Computed values

formula  system  theory  remark  result
vapor-phase oxidative addition (OA) step Ir(CH2CHCH2)(CO)3 + CH3OH → IrH(CH2CHCH2)(CH3O)(CO)3  -  transition-state theory with Eckart tunneling on PBE0-D3(BJ)//ωB97X-D3(BJ)  the same calculation in ωB97M-V missed its lab check on rates; may be far slower at low pressure  log10 k at 100 °C (high-pressure limit, k in cm³ molecule⁻¹ s⁻¹) -40.7; log10 k at 200 °C (high-pressure limit, k in cm³ molecule⁻¹ s⁻¹) -35.2; log10 k at 300 °C (high-pressure limit, k in cm³ molecule⁻¹ s⁻¹) -31.5; log10 k at 400 °C (high-pressure limit, k in cm³ molecule⁻¹ s⁻¹) -28.9
vapor-phase oxidative addition (OA) step Rh(CH2CHCH2)(CO) + H2S → RhH(CH2CHCH2)(SH)(CO)  -  transition-state theory with Eckart tunneling on ωB97M-V//ωB97X-D3(BJ)  this method missed its lab check on rates; in ωB97M-V at 300 °C it's limited by collisions, so only an upper bound; part of the path wasn't followed, so the barrier may be higher; overstated, as the saddle lies below the reactants; may be far slower at low pressure  log10 k at 100 °C (high-pressure limit, k in cm³ molecule⁻¹ s⁻¹) -9.4; log10 k at 200 °C (high-pressure limit, k in cm³ molecule⁻¹ s⁻¹) -9.3; log10 k at 300 °C (high-pressure limit, k in cm³ molecule⁻¹ s⁻¹) -9.3; log10 k at 400 °C (high-pressure limit, k in cm³ molecule⁻¹ s⁻¹) -9.3
gas-phase ligand exchange AlH(CH3)2 + HN(CH3)2 → AlH(N(CH3)2)(CH3) + CH4  -  transition-state theory with Eckart tunneling on ωB97M-V//ωB97X-D3(BJ)  this method missed its lab check on rates  log10 k at 100 °C (high-pressure limit, k in cm³ molecule⁻¹ s⁻¹) -16.3; log10 k at 200 °C (high-pressure limit, k in cm³ molecule⁻¹ s⁻¹) -16.0; log10 k at 300 °C (high-pressure limit, k in cm³ molecule⁻¹ s⁻¹) -15.7; log10 k at 400 °C (high-pressure limit, k in cm³ molecule⁻¹ s⁻¹) -15.5
metathesis reaction Ti(CH3)Cl3 + AlH(CH3)2 → TiHCl3 + Al(CH3)3 in the gas phase  -  transition-state theory with Eckart tunneling on PBE0-D3(BJ)//ωB97X-D3(BJ)  not checked against measurements; overstated, as the saddle lies below the reactants  log10 k at 100 °C (high-pressure limit, k in cm³ molecule⁻¹ s⁻¹) -14.0; log10 k at 200 °C (high-pressure limit, k in cm³ molecule⁻¹ s⁻¹) -14.3; log10 k at 300 °C (high-pressure limit, k in cm³ molecule⁻¹ s⁻¹) -14.5; log10 k at 400 °C (high-pressure limit, k in cm³ molecule⁻¹ s⁻¹) -14.6
metathesis reaction SnCl2 + SiH2I2 → SnClI + SiH2ClI in the gas phase  -  transition-state theory with Eckart tunneling on PBE0-D3(BJ)//ωB97X-D3(BJ)  not checked against measurements  log10 k at 100 °C (high-pressure limit, k in cm³ molecule⁻¹ s⁻¹) -19.0; log10 k at 200 °C (high-pressure limit, k in cm³ molecule⁻¹ s⁻¹) -18.2; log10 k at 300 °C (high-pressure limit, k in cm³ molecule⁻¹ s⁻¹) -17.7; log10 k at 400 °C (high-pressure limit, k in cm³ molecule⁻¹ s⁻¹) -17.3
homogeneous gas-phase protolytic reaction between W(NH2)2Cl4 and NH3 producing W(NH2)3Cl3 and HCl  -  transition-state theory with Eckart tunneling on r2SCAN-D4//ωB97X-D3(BJ)  the same calculation in ωB97M-V missed its lab check on rates  log10 k at 100 °C (high-pressure limit, k in cm³ molecule⁻¹ s⁻¹) -17.2; log10 k at 200 °C (high-pressure limit, k in cm³ molecule⁻¹ s⁻¹) -16.5; log10 k at 300 °C (high-pressure limit, k in cm³ molecule⁻¹ s⁻¹) -16.0; log10 k at 400 °C (high-pressure limit, k in cm³ molecule⁻¹ s⁻¹) -15.6
gas-phase reaction Hf(MeCp)2(CH3)2 + Si(OH)(NH2)3 → Hf(OSi(NH2)3)(MeCp)2(CH3) + CH4  second reactant: a molecular model of a silanol on nitride; surface modeled: silicon nitride  transition-state theory with Eckart tunneling on PW6B95-D3(BJ)//ωB97X-D3(BJ)  not checked against measurements  log10 k at 100 °C (high-pressure limit, k in cm³ molecule⁻¹ s⁻¹) -18.0; log10 k at 200 °C (high-pressure limit, k in cm³ molecule⁻¹ s⁻¹) -18.0; log10 k at 300 °C (high-pressure limit, k in cm³ molecule⁻¹ s⁻¹) -18.0; log10 k at 400 °C (high-pressure limit, k in cm³ molecule⁻¹ s⁻¹) -17.9
gas-phase ligand exchange NiH(tmeda)Cl + BH3 → NiH2(tmeda) + BH2Cl  tmeda: tetramethylethylenediamine  transition-state theory with Eckart tunneling on ωB97M-V//ωB97X-D3(BJ)  not checked against measurements; in ωB97M-V at 300 °C it's limited by the products' separation, so only an upper bound; a ground state's spin is unsure; needs a change of spin, so may be far slower; overstated, as the saddle lies below the reactants; the pair may be trapped as a complex  log10 of the high-pressure rate constant k∞ (cm³ molecule⁻¹ s⁻¹) on the triplet potential energy surface at T = 100 °C -16.6; log10 of the high-pressure rate constant k∞ (cm³ molecule⁻¹ s⁻¹) on the triplet potential energy surface at T = 200 °C -15.1; log10 of the high-pressure rate constant k∞ (cm³ molecule⁻¹ s⁻¹) on the triplet potential energy surface at T = 300 °C -14.1; log10 of the high-pressure rate constant k∞ (cm³ molecule⁻¹ s⁻¹) on the triplet potential energy surface at T = 400 °C -13.4
homogeneous gas-phase protolytic reaction between GaClF2 and HCl producing GaCl2F and HF  -  transition-state theory with Eckart tunneling on ωB97M-V//ωB97X-D3(BJ)  this method missed its lab check on rates; overstated, as the saddle lies below the reactants  log10 k at 100 °C (high-pressure limit, k in cm³ molecule⁻¹ s⁻¹) -9.7; log10 k at 200 °C (high-pressure limit, k in cm³ molecule⁻¹ s⁻¹) -10.2; log10 k at 300 °C (high-pressure limit, k in cm³ molecule⁻¹ s⁻¹) -10.7; log10 k at 400 °C (high-pressure limit, k in cm³ molecule⁻¹ s⁻¹) -10.9
gas-phase ligand exchange Rh(CH2CHCH2)3 + Al(N(CH3)2)3 → Rh(CH2CHCH2)2(N(CH3)2) + Al(CH2CHCH2)(N(CH3)2)2  -  transition-state theory with Eckart tunneling on PBE0-D3(BJ)//ωB97X-D3(BJ)  not checked against measurements; in ωB97M-V at 300 °C it's limited by the products' separation, so only an upper bound  log10 k at 100 °C (high-pressure limit, k in cm³ molecule⁻¹ s⁻¹) -28.7; log10 k at 200 °C (high-pressure limit, k in cm³ molecule⁻¹ s⁻¹) -24.3; log10 k at 300 °C (high-pressure limit, k in cm³ molecule⁻¹ s⁻¹) -21.5; log10 k at 400 °C (high-pressure limit, k in cm³ molecule⁻¹ s⁻¹) -20.0
gas-phase oxidative addition Rh(EtCp)(CO) + CH4 → RhH(EtCp)(CH3)(CO)  -  transition-state theory with Eckart tunneling on PW6B95-D3(BJ)//ωB97X-D3(BJ)  the same calculation in ωB97M-V missed its lab check on rates; overstated, as the saddle lies below the reactants; may be far slower at low pressure  log10 k at 100 °C (high-pressure limit, k in cm³ molecule⁻¹ s⁻¹) -11.7; log10 k at 200 °C (high-pressure limit, k in cm³ molecule⁻¹ s⁻¹) -12.0; log10 k at 300 °C (high-pressure limit, k in cm³ molecule⁻¹ s⁻¹) -12.1; log10 k at 400 °C (high-pressure limit, k in cm³ molecule⁻¹ s⁻¹) -12.2
gas-phase reaction H2O + SiCl(OSiH3)3 → HCl + Si(OH)(OSiH3)3  second reactant: a molecular model of a chloride; surface modeled: silica  transition-state theory with Eckart tunneling on PBE0-D3(BJ)//ωB97X-D3(BJ)  not checked against measurements  log10 k at 100 °C (high-pressure limit, k in cm³ molecule⁻¹ s⁻¹) -24.9; log10 k at 200 °C (high-pressure limit, k in cm³ molecule⁻¹ s⁻¹) -22.7; log10 k at 300 °C (high-pressure limit, k in cm³ molecule⁻¹ s⁻¹) -21.1; log10 k at 400 °C (high-pressure limit, k in cm³ molecule⁻¹ s⁻¹) -20.0
gas-phase abstraction from AlF3 by GeH3 to form AlF2 and GeH3F  -  transition-state theory with Eckart tunneling on PW6B95-D3(BJ)//ωB97X-D3(BJ)  in ωB97M-V at 300 °C it's limited by the products' separation, so only an upper bound  log10 k at 100 °C (high-pressure limit, k in cm³ molecule⁻¹ s⁻¹) -23.8; log10 k at 200 °C (high-pressure limit, k in cm³ molecule⁻¹ s⁻¹) -20.6; log10 k at 300 °C (high-pressure limit, k in cm³ molecule⁻¹ s⁻¹) -18.6; log10 k at 400 °C (high-pressure limit, k in cm³ molecule⁻¹ s⁻¹) -17.3
homogeneous gas-phase protolytic reaction between WBr5 and H2O2 producing W(OOH)Br4 and HBr  -  transition-state theory with Eckart tunneling on ωB97M-V//ωB97X-D3(BJ)  this method missed its lab check on rates; strong spin-orbit coupling is left out  log10 k at 100 °C (high-pressure limit, k in cm³ molecule⁻¹ s⁻¹) -17.4; log10 k at 200 °C (high-pressure limit, k in cm³ molecule⁻¹ s⁻¹) -16.8; log10 k at 300 °C (high-pressure limit, k in cm³ molecule⁻¹ s⁻¹) -16.4; log10 k at 400 °C (high-pressure limit, k in cm³ molecule⁻¹ s⁻¹) -16.1
homogeneous gas-phase protolytic reaction between Pt(CH3)2(CO)2 and HBr producing Pt(CH3)Br(CO)2 and CH4  -  transition-state theory with Eckart tunneling on PW6B95-D3(BJ)//ωB97X-D3(BJ)  the same calculation in ωB97M-V missed its lab check on rates  log10 k at 100 °C (high-pressure limit, k in cm³ molecule⁻¹ s⁻¹) -22.8; log10 k at 200 °C (high-pressure limit, k in cm³ molecule⁻¹ s⁻¹) -20.9; log10 k at 300 °C (high-pressure limit, k in cm³ molecule⁻¹ s⁻¹) -19.6; log10 k at 400 °C (high-pressure limit, k in cm³ molecule⁻¹ s⁻¹) -18.6
gas-phase ligand exchange Ir(Me-amd)(CO)2 + Si2H6 → IrH(CO)2 + CH3NC(CH3)N(CH3)SiH2SiH3  Me-amd: N,N'-dimethylacetamidinate  transition-state theory with Eckart tunneling on r2SCAN-D4//ωB97X-D3(BJ)  not checked against measurements  log10 k at 100 °C (high-pressure limit, k in cm³ molecule⁻¹ s⁻¹) -26.0; log10 k at 200 °C (high-pressure limit, k in cm³ molecule⁻¹ s⁻¹) -22.2; log10 k at 300 °C (high-pressure limit, k in cm³ molecule⁻¹ s⁻¹) -20.3; log10 k at 400 °C (high-pressure limit, k in cm³ molecule⁻¹ s⁻¹) -19.5
gas-phase protolysis MoCp2Cl2 + HCOOH → Mo(HCOO)CpCl2 + CpH  -  transition-state theory with Eckart tunneling on ωB97M-V//ωB97X-D3(BJ)  this method missed its lab check on rates; needs a change of spin, so may be far slower; another path, which needs no crossing of spins, may set the rate  log10 of the high-pressure rate constant k∞ (cm³ molecule⁻¹ s⁻¹) on the triplet potential energy surface at T = 100 °C -30.9; log10 of the high-pressure rate constant k∞ (cm³ molecule⁻¹ s⁻¹) on the triplet potential energy surface at T = 200 °C -27.6; log10 of the high-pressure rate constant k∞ (cm³ molecule⁻¹ s⁻¹) on the triplet potential energy surface at T = 300 °C -25.3; log10 of the high-pressure rate constant k∞ (cm³ molecule⁻¹ s⁻¹) on the triplet potential energy surface at T = 400 °C -23.6
metathesis reaction WO2Cl2 + SiF4 → WO2ClF + SiClF3 in the gas phase  -  transition-state theory with Eckart tunneling on PBE0-D3(BJ)//ωB97X-D3(BJ)  not checked against measurements  log10 k at 100 °C (high-pressure limit, k in cm³ molecule⁻¹ s⁻¹) -29.4; log10 k at 200 °C (high-pressure limit, k in cm³ molecule⁻¹ s⁻¹) -26.3; log10 k at 300 °C (high-pressure limit, k in cm³ molecule⁻¹ s⁻¹) -24.3; log10 k at 400 °C (high-pressure limit, k in cm³ molecule⁻¹ s⁻¹) -22.8
the gas-phase protolysis GeCl(OCH3)3 + CH3OH → Ge(OCH3)4 + HCl  -  transition-state theory with Eckart tunneling on PW6B95-D3(BJ)//ωB97X-D3(BJ)  the same calculation in ωB97M-V missed its lab check on rates  log10 k at 100 °C (high-pressure limit, k in cm³ molecule⁻¹ s⁻¹) -22.8; log10 k at 200 °C (high-pressure limit, k in cm³ molecule⁻¹ s⁻¹) -21.1; log10 k at 300 °C (high-pressure limit, k in cm³ molecule⁻¹ s⁻¹) -20.0; log10 k at 400 °C (high-pressure limit, k in cm³ molecule⁻¹ s⁻¹) -19.2
metathesis reaction MoOF4 + BCl3 → MoOClF3 + BCl2F in the gas phase  -  transition-state theory with Eckart tunneling on PW6B95-D3(BJ)//ωB97X-D3(BJ)  not checked against measurements  log10 k at 100 °C (high-pressure limit, k in cm³ molecule⁻¹ s⁻¹) -16.3; log10 k at 200 °C (high-pressure limit, k in cm³ molecule⁻¹ s⁻¹) -16.0; log10 k at 300 °C (high-pressure limit, k in cm³ molecule⁻¹ s⁻¹) -15.7; log10 k at 400 °C (high-pressure limit, k in cm³ molecule⁻¹ s⁻¹) -15.5
gas-phase ligand exchange Ta((CH3)3CN)(N(CH3)2)3 + BH3 → TaH((CH3)3CN)(N(CH3)2)2 + BH2N(CH3)2  -  transition-state theory with Eckart tunneling on r2SCAN-D4//ωB97X-D3(BJ)  not checked against measurements; in ωB97M-V at 300 °C it's limited by collisions, so only an upper bound; overstated, as the saddle lies below the reactants  log10 k at 100 °C (high-pressure limit, k in cm³ molecule⁻¹ s⁻¹) -9.2; log10 k at 200 °C (high-pressure limit, k in cm³ molecule⁻¹ s⁻¹) -9.2; log10 k at 300 °C (high-pressure limit, k in cm³ molecule⁻¹ s⁻¹) -9.1; log10 k at 400 °C (high-pressure limit, k in cm³ molecule⁻¹ s⁻¹) -9.1
the gas-phase ligand exchange NbBr5 + SiCl4 → NbBr4Cl + SiBrCl3  -  transition-state theory with Eckart tunneling on r2SCAN-D4//ωB97X-D3(BJ)  not checked against measurements  log10 k at 100 °C (high-pressure limit, k in cm³ molecule⁻¹ s⁻¹) -29.6; log10 k at 200 °C (high-pressure limit, k in cm³ molecule⁻¹ s⁻¹) -26.6; log10 k at 300 °C (high-pressure limit, k in cm³ molecule⁻¹ s⁻¹) -24.6; log10 k at 400 °C (high-pressure limit, k in cm³ molecule⁻¹ s⁻¹) -23.2
the gas-phase silylation SiBr4 + SiH2Cl2 → SiHCl2SiBr3 + HBr  -  transition-state theory with Eckart tunneling on r2SCAN-D4//ωB97X-D3(BJ)  not checked against measurements  log10 k at 100 °C (high-pressure limit, k in cm³ molecule⁻¹ s⁻¹) -47.3; log10 k at 200 °C (high-pressure limit, k in cm³ molecule⁻¹ s⁻¹) -40.3; log10 k at 300 °C (high-pressure limit, k in cm³ molecule⁻¹ s⁻¹) -35.7; log10 k at 400 °C (high-pressure limit, k in cm³ molecule⁻¹ s⁻¹) -32.5
the gas-phase silylation Sc(Me-amd)3 + SiH4 → Sc(Me-amd)2(SiH3) + HMe-amd  HMe-amd: N,N'-dimethylacetamidine, Me-amd: N,N'-dimethylacetamidinate  transition-state theory with Eckart tunneling on r2SCAN-D4//ωB97X-D3(BJ)  not checked against measurements  log10 k at 100 °C (high-pressure limit, k in cm³ molecule⁻¹ s⁻¹) -29.4; log10 k at 200 °C (high-pressure limit, k in cm³ molecule⁻¹ s⁻¹) -24.2; log10 k at 300 °C (high-pressure limit, k in cm³ molecule⁻¹ s⁻¹) -21.2; log10 k at 400 °C (high-pressure limit, k in cm³ molecule⁻¹ s⁻¹) -19.8
homogeneous gas-phase protolytic reaction between TaCl5 and CH3SH producing Ta(CH3S)Cl4 and HCl  -  transition-state theory with Eckart tunneling on CCSD(T)//ωB97X-D3(BJ)  the same calculation in ωB97M-V missed its lab check on rates; its basis overbinds saddles with such heavy atoms, so the barrier is probably too low  log10 k at 100 °C (high-pressure limit, k in cm³ molecule⁻¹ s⁻¹) -17.3; log10 k at 200 °C (high-pressure limit, k in cm³ molecule⁻¹ s⁻¹) -16.7; log10 k at 300 °C (high-pressure limit, k in cm³ molecule⁻¹ s⁻¹) -16.2; log10 k at 400 °C (high-pressure limit, k in cm³ molecule⁻¹ s⁻¹) -15.8
the gas-phase abstraction Ru(CH2CHCHCH2)(PhEt) + NH2 → Ru(cyclo[C(CH2CH2)CHCHCHCHCH])(CH2CHCHCH2) + NH3  PhEt: ethylbenzene  transition-state theory with Eckart tunneling on PW6B95-D3(BJ)//ωB97X-D3(BJ)  not checked against measurements  log10 k at 100 °C (high-pressure limit, k in cm³ molecule⁻¹ s⁻¹) -16.5; log10 k at 200 °C (high-pressure limit, k in cm³ molecule⁻¹ s⁻¹) -16.1; log10 k at 300 °C (high-pressure limit, k in cm³ molecule⁻¹ s⁻¹) -15.7; log10 k at 400 °C (high-pressure limit, k in cm³ molecule⁻¹ s⁻¹) -15.4
gas-phase abstraction Ru(CH2CHCH2)2(cod) + OH → Ru(cyclo[CH2CH2CHCHCH2CHCHCH])(CH2CHCH2)2 + H2O  cod: 1,5-cyclooctadiene  transition-state theory with Eckart tunneling on r2SCAN-D4//ωB97X-D3(BJ)  not checked against measurements; overstated, as the saddle lies below the reactants  log10 k at 100 °C (high-pressure limit, k in cm³ molecule⁻¹ s⁻¹) -9.3; log10 k at 200 °C (high-pressure limit, k in cm³ molecule⁻¹ s⁻¹) -9.5; log10 k at 300 °C (high-pressure limit, k in cm³ molecule⁻¹ s⁻¹) -9.8; log10 k at 400 °C (high-pressure limit, k in cm³ molecule⁻¹ s⁻¹) -10.1
the gas-phase insertion TiI4 + GeH2 → Ti(GeH2I)I3  -  transition-state theory with Eckart tunneling on PBE0-D3(BJ)//ωB97X-D3(BJ)  the same calculation in ωB97M-V missed its lab check on rates; in ωB97M-V at 300 °C it's limited by collisions, so only an upper bound; overstated, as the saddle lies below the reactants; may be far slower at low pressure  log10 k at 100 °C (high-pressure limit, k in cm³ molecule⁻¹ s⁻¹) -9.6; log10 k at 200 °C (high-pressure limit, k in cm³ molecule⁻¹ s⁻¹) -9.5; log10 k at 300 °C (high-pressure limit, k in cm³ molecule⁻¹ s⁻¹) -9.5; log10 k at 400 °C (high-pressure limit, k in cm³ molecule⁻¹ s⁻¹) -9.4
reaction MoO2I2 + (CH3)2NNH2 → MoO2(CH3N(CH3)NH)I + HI in the gas phase  -  transition-state theory with Eckart tunneling on ωB97M-V//ωB97X-D3(BJ)  this method missed its lab check on rates  log10 k at 100 °C (high-pressure limit, k in cm³ molecule⁻¹ s⁻¹) -17.0; log10 k at 200 °C (high-pressure limit, k in cm³ molecule⁻¹ s⁻¹) -16.8; log10 k at 300 °C (high-pressure limit, k in cm³ molecule⁻¹ s⁻¹) -16.6; log10 k at 400 °C (high-pressure limit, k in cm³ molecule⁻¹ s⁻¹) -16.5
homogeneous gas-phase protolytic reaction between MoBr4 and HCl producing MoBr3Cl and HBr  -  transition-state theory with Eckart tunneling on r2SCAN-D4//ωB97X-D3(BJ)  the same calculation in ωB97M-V missed its lab check on rates; part of the path wasn't followed, so the barrier may be higher  log10 k at 100 °C (high-pressure limit, k in cm³ molecule⁻¹ s⁻¹) -21.2; log10 k at 200 °C (high-pressure limit, k in cm³ molecule⁻¹ s⁻¹) -19.2; log10 k at 300 °C (high-pressure limit, k in cm³ molecule⁻¹ s⁻¹) -17.9; log10 k at 400 °C (high-pressure limit, k in cm³ molecule⁻¹ s⁻¹) -17.0
homogeneous gas-phase protolytic reaction between SiHCl(CH3)2 and H2 producing SiH2ClCH3 and CH4  -  transition-state theory with Eckart tunneling on CCSD(T)//ωB97X-D3(BJ)  the same calculation in ωB97M-V missed its lab check on rates  log10 k at 100 °C (high-pressure limit, k in cm³ molecule⁻¹ s⁻¹) -52.5; log10 k at 200 °C (high-pressure limit, k in cm³ molecule⁻¹ s⁻¹) -44.1; log10 k at 300 °C (high-pressure limit, k in cm³ molecule⁻¹ s⁻¹) -38.6; log10 k at 400 °C (high-pressure limit, k in cm³ molecule⁻¹ s⁻¹) -34.7
gas-phase protolysis Pt(CH3)CpF2 + HF → PtCpF3 + CH4  -  transition-state theory with Eckart tunneling on PW6B95-D3(BJ)//ωB97X-D3(BJ)  the same calculation in ωB97M-V missed its lab check on rates  log10 k at 100 °C (high-pressure limit, k in cm³ molecule⁻¹ s⁻¹) -41.9; log10 k at 200 °C (high-pressure limit, k in cm³ molecule⁻¹ s⁻¹) -35.7; log10 k at 300 °C (high-pressure limit, k in cm³ molecule⁻¹ s⁻¹) -31.7; log10 k at 400 °C (high-pressure limit, k in cm³ molecule⁻¹ s⁻¹) -28.8